Calculated properties

Cl12Cs3Ge3Sc [#160] by r2SCAN+rVV10 -> hydrostatic piezoelectric coefficient 45.6 pC/N, least principal strain coefficient in a field along the polar axis 13.0 pC/N, largest piezoelectric shear coefficient 39.8 pC/N, largest coupling of a shear thickness vibration 16.1 %